compound	space group	system	method	result
Ag<sub>6</sub>AsPO<sub>8</sub>	R3	(10-10) biaxial strain, ε = -4.5%	r2SCAN	volume 13.7 Å³ per atom
Zr<sub>4</sub>IrRh<sub>3</sub>As<sub>4</sub> (zirconium iridium rhodium arsenide)	P-43m	-	r2SCAN	elastic constant C<sub>44</sub> 75.23 GPa; Poisson's ratio (Voigt–Reuss–Hill average) 0.325; aggregate compressional wave velocity V<sub>P</sub> 5.389 km s⁻¹; isotropic aggregate V<sub>S</sub> 2.747 km s⁻¹; θ<sub>D</sub>^el 344.6 K
Mn<sub>4</sub>GaSi<sub>3</sub> (manganese gallium silicide)	R3	-	r2SCAN	heat of formation -0.26 eV per atom
CuAlSSe	I2<sub>1</sub>2<sub>1</sub>2<sub>1</sub>	(010) biaxial strain, ε = +3%	HSE06	calculated smallest valence-to-conduction band gap at the same k-point 2.544 eV